First-principles data

HISS gives Pd2Si [No. 71] (fixed Cu2Si cell) a N(E) within ~0.2 eV of EF of 0.296 states/eV per atom and a mean magnitude of the group velocity on the Fermi surface of 10.62 10⁵ m/s.
r²SCAN predicts that Ta3N [No. 187] has a N(E) within ~0.2 eV of EF of 0.737 states/eV per atom and a mean magnitude of the group velocity on the Fermi surface of 3.816 10⁵ m/s.